DFT results

At the VASP (PBEsol with hybrid band edges) level, InAs grown at 500 °C with anion share 1, incorporating 47% GaAs and 10^19.3 magnesium atoms per cm³ shows a log10 of the holes per cm³ of 18.45 and a supersaturation of 0.188 eV.
At the DFT (PBE) level, SrTaSbO₆ (P312, trigonal) shows a volume of 15.0 Å³/atom.